We ran r2SCAN on the 91 O atoms in amorphous mixed oxide of indium, gallium and zinc in the atomic proportions 2:1:2 (pristine, quenched model 5) (remark: not checked against measurements; a learned potential made the glass) and found that its standard deviation of the initial-state O 1s core-level shift across atoms is 0.38 eV, its most negative O 1s core-level binding-energy shift from the average (initial-state approximation) is -0.89 eV and its highest O 1s binding energy shift from the atoms' average in the initial-state approximation is 1.16 eV.